Calculated properties

r²SCAN+rVV10 predicts that Rb2LiYbCl6 (Fm-3m, cubic) has a mean atomic volume of 26.3 Å³ per atom.

r2SCAN gives YFe2GeSi (I4mm, tetragonal) a Bader volume averaged over Y sites of 14.8 Å³, a Bader volume averaged over Fe sites of 13.6 Å³, a Bader volume averaged over Ge sites of 20.5 Å³ and a Bader volume averaged over Si sites of 18.2 Å³.

r2SCAN gives Sc3TiAs4 (Cmmm, orthorhombic) a mean atomic volume of 19.6 Å³ per atom.

r2SCAN predicts that MnCoNiZn (F-43m) has a reflectivity for light of wavelength 450 nm of 43 %, a reflectivity for light of wavelength 550 nm of 57 %, a reflectivity for light of wavelength 633 nm of 60 % and a reflectivity for light of wavelength 650 nm of 59 %.

r²SCAN+rVV10 predicts that Ba3Pd2Bi3 (Cmcm, orthorhombic) has a density of states at the Fermi level with spin-orbit coupling of 0.36 per eV per atom.

r2SCAN predicts that NbNi9Si2 (P4/mmm, tetragonal) has a PDOS(EF) of niobium 4d orbitals per eV per atom of Nb of 0.28, a PDOS(EF) of nickel 3d orbitals per eV per atom of Ni of 0.32 and a PDOS(EF) of silicon 3p orbitals per eV per atom of Si of 0.30.

r2SCAN gives La3AgAl3Sn2 (P-62m, hexagonal) a real part of the dielectric function at 633 nm of 0.02 and an imaginary part of the dielectric constant at a wavelength of 633 nm of 28.

r2SCAN gives Ba4Sb2O9 (P6_3/m, hexagonal) an average Ba Bader charge of 1.61 e, an average Sb Bader charge of 2.95 e and an average O Bader charge of -1.37 e.

r2SCAN predicts that CaCo2As2 (P4/nmm) has an average Ca Bader charge of 1.39 e, an average Co Bader charge of 0.00 e and an average As Bader charge of -0.69 e.

r²SCAN+U gives Ca2CuRuO6 (C2, monoclinic) a Fermi-level density of states of 0.076 per eV per atom.

HSE06 predicts that C13H17NOS (P-1, triclinic) has a theoretical bandgap energy of 4.00 eV.

r2SCAN predicts that NiAs-type NbS has a S quadrupolar coupling constant CQ (absolute value) of 3.91 MHz and a S NQR frequency ν_NQR (highest line) of 1.95 MHz.

r2SCAN gives Mn6Ga2CN (Fm-3m, cubic) a real part of the dielectric function at 633 nm of 8.3 and an imaginary part of the dielectric constant at a wavelength of 633 nm of 22.

HSE06 predicts that hexagonal WSi2 has a theoretical bandgap energy of 0.43 eV. Measurements on WSi2 (hexagonal, P6222) find a band gap of 0.4 eV (film, thermal gap from intrinsic region above 800 K, metastable phase, sheet resistivity vs temperature).

r2SCAN gives Na3Sr(O2)4 (Fmmm, orthorhombic) a theoretical insulating-spin bandgap of 4.20 eV.

r²SCAN+U+rVV10 predicts that Fe2PtCl8 (C2/m, monoclinic) has an electron m* (∥ b) of 13 m0 and an electron mass 21° off the ab-plane normal of 43 m0.

r2SCAN predicts that YRh2Si (Cmcm) has an yttrium 4d occupation number per atom of 1.9, an Y 4d-band center vs. EF (occupied states) of -2.61 eV, a rhodium 4d occupation number per atom of 8.4, a Rh 4d-band center vs. EF (occupied states) of -2.86 eV, a silicon 3p occupation number per atom of 2.7 and a Si 3p-band center vs. EF (occupied states) of -3.90 eV.

r²SCAN+rVV10 predicts that ordered Cd0.5Zn0.5Se (Pmn2_1, orthorhombic) has an electron effective mass along [001] of 0.11 m0, a me* along a of 0.12 m0 and an electron m* (∥ b) of 0.13 m0.

r²SCAN+rVV10 predicts that InSbBr6 (C2, monoclinic) has a conduction-band mass along the layers of 1.1 m0, a DOS effective mass md* of the conduction band of 1.9 m0, a conduction-band effective DOS at 300 K of 6.6e+19 cm⁻³, a ΔE to next CB of 0.65 eV, a mh of 1.9 m0 and an intralayer hole effective mass of 2.1 m0.

r²SCAN+rVV10 gives Ba3AuN (P21/m) an average interband ε₂ between 800 and 2500 nm of 15.

r2SCAN gives SrCo2GaN (Cmcm, orthorhombic) an elastic stiffness C11 of 153 GPa, an elastic stiffness C12 of 41.2 GPa, an elastic stiffness C13 of 84.3 GPa, an elastic stiffness C22 of 193 GPa, an elastic stiffness C23 of 45.8 GPa and an elastic stiffness C33 of 184 GPa.

r²SCAN+rVV10 predicts that anorpiment (As2S3) (P-1) has a bulk-to-shear modulus ratio of 2.77, a longitudinal wave velocity of 2.83 km/s, a transverse speed of sound of 1.40 km/s, a mean acoustic wave velocity of 1.57 km/s, a Debye temp. of 160 K and an amorphous limit of the lattice thermal conductivity of 0.37 W m-1 K-1. In the lab, As2S3 (amorphous) shows a longitudinal speed of sound of 2.58 km/s (290 K), a transverse speed of sound of 1.49 km/s (290 K) and a Debye temperature of 171 K (from elastic constants, sound velocities).

r2SCAN gives Yb5Fe4Al17Si6 (P4/mmm) an aluminum 3p occupation number per atom of 2.1, an Al 3p-band center vs. EF (occupied states) of -3.84 eV, a silicon 3p occupation number per atom of 2.7 and a Si 3p-band center vs. EF (occupied states) of -4.15 eV.

r²SCAN shifted to the HSE06 gap with spin–orbit coupling predicts that Fr2US4 (I4/mmm, tetragonal) has a theoretical onset–gap separation (E_onset − E_gap) of 0.00 eV, a photon energy at which the direct absorption coefficient reaches 10 μm⁻¹ of 1.34 eV, a direct contribution to the absorption coefficient at 589 nm of 15 per μm and a limiting efficiency of a 0.5-micrometre-thick solar cell based on the direct absorption spectrum of 31.3 %.